DFT results

Formula & Functional & Remark & Bond dissociation enthalpy, ΔH_298 [kJ mol⁻¹] & Reaction entropy change at 298 K, 1 bar [J/(mol K)] \\
\hline
gas-phase reaction Rh(allyl)(CO)2 → Rh(CO)2 + allyl & PBE0-D3(BJ) & not checked against measurements & 311.3 & 193 \\